r2SCAN+rVV10 gives a surface Ir atom (bonded to H and 9 Ir; 1.2 Å below the adsorbate-free surface's top heavy atom; one of 2 alike) beside intact adsorbed Ta(NMe2)5 on Ir(111)-(2×2)-O (θ = 1/4, fcc sites) (at a coverage of 0.98/nm²) (remark: at best metastable, as a reacted form is lower) a bond length Ir-H of 1.88 Å, a shortest bond length Ir-Ir of 2.70 Å and a longest bond length Ir-Ir of 2.72 Å.